Formula & Symmetry & Case & Method & Remark & Work function Φ [eV] & experiment \\
\hline
ordered AlP$_{0.5}$As$_{0.5}$(11$\bar{2}$0) surface & R$\bar{3}$m & 5.5 Å film & r²SCAN & - & 4.7 & - \\
L10 NiPt & P4/mmm & (101) surface, 13.0 Å film & GGA-PBE & - & 5.3 & - \\
VSi2 & Fddd & (001) surface, 8.3 Å film & GGA-PBEsol & - & 4.3 & VSi2 (P6222): work function = 3.2 eV (298 K) \\
In & - & (111) film, about 9 Å thick, with Ta for the outermost In & revPBE & - & 4.1 & - \\
TaMoSe3S & - & sheet & GGA-PBEsol & doubtful & 5.6 & - \\
A-type Eu$_2$O$_3$(0001) surface & - & 6.0 Å film & GGA-PBE & - & 5.3 & Eu2O3 (phase not stated): work function = 2.6 eV (apparent (Richardson) work function, thermionic emission) \\
TiNbC$_2$(11$\bar{2}$0) surface & R$\bar{3}$m & 9.3 Å film & GGA-PBEsol & - & 3.9 & - \\
TiAl(010) surface & C2/m & 10.2 Å film & GGA-PBE & - & 3.1 & - \\
fluorite-type PtAl$_2$(110) surface & - & 12.5 Å film & GGA-PBEsol & - & 4.6 & - \\
Al & - & (001) slab, about 10 Å thick & rSCAN & doubtful & 4.4 & - \\
Heusler MnNi2Ge & Fm-3m & (110) surface, 8.1 Å film & LDA & - & 4.5 & - \\
Mn$_2$FeO$_6$ & Cmce & atomically thin sheet, 1 layer & PBE+D3(BJ) & not the ground state & 7.3 & - \\
NbVC(010) surface & P2$_1$/m & 7.5 Å film & optB88-vdW & - & 3.8 & - \\
ordered W$_{0.5}$Mo$_{0.5}$Si$_2$(110) surface & P4/mmm & 6.8 Å film & GGA-PBE & - & 4.3 & - \\
W$_6$C$_5$(010) surface & C2/m & 4.6 Å film & GGA-PBEsol & - & 4.9 & - \\
Al2SeS & - & Sb substituting for Se in a sheet, 1 in 9 & r²SCAN & - & 5.5 & - \\
Y$_2$AlSi$_2$(100) surface & Immm & 4.1 Å film & LDA & - & 3.8 & - \\
HfPdBi & I4mm & (110) surface, 9.6 Å film & GGA-PBEsol & - & 4.1 & - \\
W & - & (001) slab, about 8 Å thick & GGA-PBEsol & - & 4.4 & - \\
ZrTi$_2$N$_3$(010) surface & Immm & 6.5 Å film & GGA-PBE & - & 2.7 & - \\
tetragonal WSi$_2$(001) surface & I4/mmm & 3.9 Å film & GGA-PBE & - & 4.5 & WSi2 (I4/mmm): work function = 4.7 eV (approximate mid-value of reported values) \\
Sc$_2$AlN$_3$(001) surface & Immm & 4.6 Å film & GGA-PBEsol & - & 3.2 & - \\
Mo$_3$TlTe$_3$(0001) surface & P6$_3$/m & 4.6 Å film & GGA-PBEsol & - & 4.6 & - \\
WSeTe & - & As$_{\mathrm{Se}}$ in a sheet, 1 in 12 & GGA-PBE & doubtful & 5.1 & - \\